[optPBE-vdW] ordered LiGa₀.₅Al₀.₅Se₂ (space group I4̄2m) (remark: without LO-TO splitting): top zone-centre optical mode = 388 cm^-1
[HISS+SOC] AlCu₇ (space group P6̄m2): calculated VBM–CBM gap = 0.00 eV
[r2SCAN+SOC] BaBiCaSn (space group Pmmm) (remark: doubtful: it includes the strain energy of another functional's geometry): mixing energy relative to Ca₂SnBi and Ba₂SnBi in the P4/mmm structure = 60.03 meV per atom
[r2SCAN+SOC] BaBiCaSi (space group Pmmm): DOS near E_F (about ±0.2 eV) = 0.494 states/eV per atom, mean carrier speed at the Fermi energy = 6.988 10⁵ m/s
[OFR2] Sc2RuIr (space group P4/mmm): DOS near E_F (about ±0.4 eV) = 0.516 states/eV per atom, mixing energy relative to ScIr and ScRu in the Pm3̄m structure = -40.60 meV per atom
[Stillinger-Weber (force field)] CdSSe₂Zn₂ (space group Cm): cell volume per atom = 23.4 Å³/atom
[r2SCAN meta-GGA] CsRb2Au3As2 (space group R-3m) (remark: doubtful): conduction-band effective mass = 0.34 m_0
[HSE06 hybrid DFT] ordered Cd₀.₂₅Hg₀.₂₅Zn₀.₅Te (space group P4̄2m): D_calc = 6.180 g/cm^3, average nearest-neighbour interatomic distance = 2.717 Å, unit cell dimension a = 6.335 Å, c = 6.388 Å, mean Te–neighbor distance (4 nearest neighbors) = 2.753 Å
[HSE06 hybrid DFT] AsC₂SbZr₄ (space group P6̄m2): E_f = -1.05 eV per atom
[N12-SX] CdPb₄S₅ (space group I4/m): calculated lowest direct bandgap = 1.667 eV
[HSE06 hybrid DFT] AlS₄W (space group Cmmm), +1.8% shear deformation between [100] and [001]: lowest zone-center optical phonon frequency (negative if imaginary) = -225.8 cm^-1
[DFT (PBEsol)] CaCd₂Mg₂ (space group I4/mmm): lowest zone-center optical phonon frequency (negative if imaginary) = 71.78 cm^-1
[DFT (PBEsol)] Al₃Pt₄Ti (space group P4/mmm): B_0 = 204 GPa
[DFT-LDA] ordered PbS₀.₅Se₀.₂₅Te₀.₂₅ (space group I4̄m2) (remark: doubtful: the gap is so narrow that the bands may be crossed or inverted): calculated VBM–CBM gap = 0.06 eV
[MACE-MPA-0 (machine-learned potential)] NbNiSi (space group P-62m) (remark: without LO-TO splitting): top zone-centre optical mode = 377 cm^-1
[DFT (PBEsol)] Rb2CdF2Br2 (space group I4/mmm): E_f = -2.03 eV per atom
[PET-OMAD-S (machine-learned potential)] K2ZnGeCl6 (space group R3), +1.5% biaxial strain in the (10-10) plane: lowest zone-center optical phonon frequency (negative if imaginary) = 41.24 cm^-1
[DFT-LDA] InGaTe5 (space group I-4): E_f = -0.20 eV per atom
[r2SCAN+SOC] Pt₂ScSn (space group I4/mmm): E_f = -0.89 eV per atom
[DFT (PBEsol)] AlSb (aluminium antimonide): average lattice thermal conductivity at room temperature = 40.76 W/(m·K), lattice thermal conductivity (κ_xx + κ_yy + κ_zz)/3 at room temperature with one isotope per element = 41.62 W/(m·K) [experimental value: thermal conductivity = 60 W/(m K) (sphalerite, 300 K)]
[rMS-RPBEl] Nb8MoW (space group P-1): DOS near E_F (about ±0.4 eV) = 1.110 states/eV per atom
[r2SCAN meta-GGA] BrCl₂HNa₄ (space group P2/m): D_calc = 2.317 g/cm^3, average nearest-neighbour interatomic distance = 2.743 Å, unit cell dimension a = 6.835 Å, unit-cell edge length b = 3.961 Å, c = 6.837 Å, angle β between the conventional lattice vectors a and c = 109.3 °
[HISS] I₄NbZn (space group C2/m): calculated VBM–CBM gap = 0.00 eV
[r2SCAN+rVV10] CaF₆Ni (space group R3̄), under uniaxial strain of +1.5% in the [11̄00] direction: ΔE vs. the undeformed cell = 0.215 meV per atom, uniaxial tensile stress (negative in compression) = 0.388 GPa
[DFT-LDA] B₂Mn₂Rh (space group Cmmm): DOS near E_F (about ±0.2 eV) = 0.876 states/eV per atom, spin polarization near E_F = 3.09 %, largest on-site spin moment = 2.237 μ_B
[MACE-MPA-0 (machine-learned potential)] LaCePt2In6 (space group Amm2): cell volume per atom = 25.0 Å³/atom
[DFT (PBEsol)] Fr5HCl4 (space group I4/m): Voigt–Reuss–Hill shear modulus = 6.22 GPa, Young's modulus (Voigt–Reuss–Hill average) = 16.04 GPa, single-crystal elastic constant C11 = 26.64 GPa, single-crystal elastic constant C12 = 7.18 GPa, single-crystal elastic constant C13 = 3.80 GPa
[DFT (PBEsol)] NbPt₂ (space group P6/mmm), under 12 GPa: DOS near E_F (about ±0.2 eV) = 1.144 states/eV per atom, mean carrier speed at the Fermi energy = 4.392 10⁵ m/s
[rVV10] Zr3Sn2S5Se5 (space group P3m1): Voigt–Reuss–Hill shear modulus = 20.79 GPa, Young's modulus (Voigt–Reuss–Hill average) = 52.33 GPa, single-crystal elastic constant C11 = 112.4 GPa, single-crystal elastic constant C12 = 27.94 GPa, single-crystal elastic constant C13 = 12.82 GPa
[WC] YCoSn2 (space group Cmcm): DOS near E_F (about ±0.2 eV) = 0.516 states/eV per atom
[r2SCAN+rVV10+SOC] CdCu₂SeSiTe₃ (space group Cm): E_f = -0.25 eV per atom
[OFR2] RuSiY (space group P4/nmm), cell parameters taken from YFeSi: DOS near E_F (about ±0.2 eV) = 0.733 states/eV per atom